According to DFT-r2SCAN, the (112̄0) surface of LaZnAsN in P6₃mc (8.0 Å thin film) has an E_vac − E_F of 4.12 eV.
According to DFT-PBEsol, Zn3CdSe8 in R-3 has a volume of 21.2 Å³ per atom.
According to r²SCAN+D3(BJ)-ATM, In₃Al₂As₃Sb₂ in Imm2 has an enthalpy of formation of -0.33 eV per atom.
At the r²SCAN+D3(BJ) level, indium aluminum nitride (In₄AlN₅) in Cm shows a directional harmonic mean hole mass ⟨1/m_h*⟩⁻¹ of 0.176 m₀.
At the DFT-PBEsol level, Lu incorporated on the Pd sublattice (Lu_Pd) (site 1 of 2) in TiAl3-type Pd₃In (x_Lu = 16.7%) shows an electronic density of states near the Fermi level (within about 0.4 eV) of 0.407 states/eV per atom.
According to DFT-r2SCAN, a neutral vacant As site (Va_As) (site 4 of 5) in Al₇P₂As₅ in Cm (cell size N_atoms = 42) has a total spin moment per cell of 1 μ_B and a highest spin magnetic moment among all atomic sites of 0.097 μ_B.
According to PET-OMat-S (machine-learned potential), In incorporated on the Co sublattice (In_Co) in CaF2-type cobalt disilicide (1 out of 16) has a substitution energy of 3.90 eV.
According to DFT-HSE06, the (100) surface of indium manganese fluoride (InMnF₃) in Ama2 (8.1 Å thin film) (remark: not the ground state) has a calculated band gap of 3.72 eV.